Computed values

corundum (Al<sub>2</sub>O<sub>3</sub>), vacant aluminum site, charge +3, spin 2, about C1 symmetry, nucleus: Al with 6 O at 1.82 to 1.94 Å, 1.9 Å from the atom with the most spin by HSE06 hybrid DFT (remark: a lower, rearranged state exists; the state is in doubt; the ground state is unsure) -> ²⁷Al quadrupolar coupling constant -3.18 MHz, EFG asymmetry parameter η 0.89, ∫(ρ↑ − ρ↓) dV over the atom's Voronoi cell -0.009 electrons, PAW-sphere s spin population of the atom -0.004 electrons, integrated p spin density inside the atomic PAW sphere -0.007 electrons, integrated d spin density inside the atomic PAW sphere -0.001 electrons
wurtzite AlN, phosphorus substituting for nitrogen, charge +1, spin 1/2, about C3v symmetry, nucleus: Al with 4 N at 1.90 to 1.91 Å, 3.1 Å from the atom with the most spin by DD-PBE0 on HSE06 geometries -> ²⁷Al quadrupolar coupling constant 1.10 MHz, ∫(ρ↑ − ρ↓) dV over the atom's Voronoi cell 0.002 electrons